Computed values

## BiIn₂Ti₅ (space group I4/mmm), (100) slab, t_film = 6.3 Å
r²SCAN results
γ_surf: 1.38 J m-2

## Ga₃IrLa (space group I4mm), (100) slab, t_film = 4.3 Å
BLYP results
remark: doubtful: it includes the strain energy of another functional's geometry
γ_surf: 0.75 J m-2

## K3VO4 (space group I-42m)
HSE results
calculated E_g^dir: 5.189 eV

## Nb₃Ni₄Ti (space group I4mm)
HSE results
density of states within about 0.4 eV of the Fermi energy: 0.420 states/eV per atom
mixing enthalpy with respect to P4/nmm TiNi and P4/nmm NbNi: -41.52 meV/atom

## AlAsGaN (space group Pmn2₁), (100) slab, t_film = 5.2 Å
HISS results
calculated E_g: 1.86 eV

## PtSc₆Se₂ (space group P6̄2m), (101̄0) slab, t_film = 12.9 Å
r2SCAN+SOC results
E_vac − E_F: 3.30 eV

## Al (space group I4/mmm), Ru substitutional, with 1.56% ruthenium
HISS results
density of states within about 0.4 eV of the Fermi energy: 0.307 states/eV per atom

## GaSb (space group R3̄m), neutral Ga-site vacancy, gallium-rich, 28 atoms/cell
r2SCAN+D3(BJ)-ATM results
defect formation energy: 1.98 eV

## Cd9Hg6Te2Se13 (space group Cm), far pair
HSEsol results
remark: doubtful: it includes the strain energy of another functional's geometry
pair interaction energy (negative = attractive): -0.142 eV

## SnO2 (space group Fd-3m), (001) surface, 6.7 Å film
r²SCAN results
γ_surf: 1.04 J m-2

## BeCN2 (space group I-42d), Zn substituting for Be, 1 in 12
r2SCAN+rVV10 results
ΔE_sub: 1.69 eV

## InN₂Zr₃ (space group P6₃/mmc), neutral antisite Zr on the In sublattice, 36-atom host supercell
GGA-PBEsol results
density of states within about 0.4 eV of the Fermi energy: 0.489 states/eV per atom

## Ge₃Se₂Sn₃Te₄ (space group P1), Ga incorporated on the Ge sublattice (site 3 of 3), 1 out of 6
PET-OMAD-S (machine-learned potential) results
remark: doubtful: it includes the strain energy of another functional's geometry
ΔE_sub: -0.25 eV

## CoGeSc₂Si (space group C2/m), (010) slab, t_film = 3.9 Å
HSE results
remark: doubtful: it includes the strain energy of another functional's geometry
γ_surf: 1.96 J m-2

## AgNi₂Ti₂ (space group P4/mbm), Nb incorporated on the Ti sublattice, 1 out of 12
LDA results
remark: doubtful: it includes the strain energy of another functional's geometry
ΔE_sub: 0.65 eV

## pilsenite (Bi4Te3) (space group R-3m), Pb substituting for Bi (6-fold site), 1 in 16
r2SCAN+rVV10 results
ΔE_sub: -0.45 eV

## HfIr₆Ta (space group Fm3̄m)
r²SCAN results
cell volume per atom: 15.1 Å³ per atom

## LaNiP₂V (space group I4̄m2), neutral antisite Ni on the vanadium sublattice, 25-atom host supercell
r²SCAN results
density of states within about 0.4 eV of the Fermi energy: 0.541 states/eV per atom
degree of spin polarisation around E_F: 19.12 %
total spin magnetic moment of the cell: 5.074 μ_B
largest local spin magnetic moment μ_spin: 1.229 μ_B

## Sc2InN3 (space group Pmmn), (100) surface, 9.6 Å film
r²SCAN results
⟨d_NN⟩: 2.129 Å
film thickness measured between the outermost atomic centers: 8.090 Å
minimum interatomic distance: 2.040 Å

## corundum-type O₃Ti₂, Y incorporated on the Ti sublattice, 1 out of 16
GGA-PBEsol results
ΔE_sub: -0.50 eV

## LaAuGe (space group P-6m2), (11-20) surface, 8.8 Å film
r²SCAN results
⟨d_NN⟩: 2.731 Å
film thickness measured between the outermost atomic centers: 6.900 Å
minimum interatomic distance: 2.513 Å

## RhS₂Te (space group R3̄m)
GAM results
remark: doubtful: it includes the strain energy of another functional's geometry
ΔH_f: -0.02 eV per atom

## CoPt (space group P4/nmm)
GGA-PBEsol results
incompressibility: 257 GPa

## LuPo₂Tl (space group R3̄m), (112̄0) slab, t_film = 8.8 Å
HSE12s results
calculated E_g^dir: 1.618 eV

## ZrWMo2S8 (space group P3m1), Bi substituting for Zr, 1 in 4
mBEEF results
remark: doubtful: it includes the strain energy of another functional's geometry
ΔE_sub: 5.94 eV

## GaS (space group C2/m), neutral S vacancy (site 3 of 3), 36-atom cell, S-rich
LDA results
remark: doubtful: it includes the strain energy of another functional's geometry
defect formation energy: 3.02 eV

## AlMo₆Ti₂ (space group C2/m)
r2SCAN+rVV10 results
remark: doubtful: it includes the strain energy of another functional's geometry
ΔH_f: -0.13 eV per atom

## MnNi₅ (space group Cmmm), (100) slab, t_film = 7.0 Å
vdW-DF2 results
magnetization M: 1.08 μB/atom

## GaLa₃MnS₇ (space group P6₃), P incorporated on the S sublattice (site 1 of 3), 1 out of 14
r²SCAN results
remark: not the ground state
ΔE_sub: 2.86 eV

## Ge₂Pd₃SiTi₃, (101̄0) surface slab, thickness t ≈ 11 Å (ordered-cell indices), Pt substitution at the outermost Ge sites
GGA-PBEsol results
density of states within about 0.2 eV of the Fermi energy: 1.119 states/eV per atom
degree of spin polarisation around E_F: 5.01 %
largest local spin magnetic moment μ_spin: 0.184 μ_B

## PbS₂Sn (space group C2/m), neutral S-site vacancy (site 3 of 4), relative to the pure elements, supercell of 48 atoms
r²SCAN results
remark: doubtful: the cells may differ in a second way, such as a distortion that only some of them made, so their differences needn't come from the stated change
defect formation energy: 1.73 eV

## Cu2ZnSnSeTe3 (space group Cm), neutral Cu vacancy, 32-atom cell
LDA results
density of states within about 0.4 eV of the Fermi energy: 0.315 states/eV per atom